Computed values

When La5Ni2Al3 [Cmcm] is calculated with r²SCAN, the formation energy is -0.4 eV atom⁻¹. We ran r2SCAN+rVV10 on the (010) surface of SnSc2Te [Cmcm, orthorhombic] and found that its E_vac − E_F is 3.5 eV. When Ba2TmBiO6 [R-3] is calculated with r²SCAN, the theoretical density is 8.00 g/cm³ and the ΔE vs. competing phases is -99 meV atom⁻¹. We ran r²SCAN on the (10-10) surface of MoGe2 [P6222, hexagonal] and found that its surface energy per unit area is 1.4 J m-2. We ran r²SCAN on MgAg2SiSe2S2 [C2, monoclinic] and found that its magnetic moment per atom is 0.0 μB per atom. We ran r²SCAN on the (20-3) surface of La8BiSc7O24 [P-1] and found that its surface energy per unit area is 1.1 J m-2. When the (110) surface of antiperovskite BiCa3N [Pm-3m, cubic] is calculated with r²SCAN, the IP is 2.0 eV. When PtCd8Hg7Te8S8 [P1, triclinic] is calculated with r2SCAN+rVV10, the maximum local magnetic moment is 0.50 μB, the μ_0M_s is 0.00 T and the ferromagnetic stabilization energy relative to the lowest competing magnetic order is -35 meV per magnetic atom.